First-principles data

Task: estimate the HSE06 ΔSCF on r2SCAN geometries result for substitutional Sc on the Ga site (Sc_Ga) in InGaZnO4 (IGZO) (P2/m) (Ga and Zn ordered in rows, charge 0, atom: Ga with 5 O at 1.87 to 2.18 Å, 3.3 Å from the defect) (remark: such values missed their lab check, which had only other elements).
Answer: core-level Ga 2p binding-energy shift (relative to the perfect crystal) -0.07 eV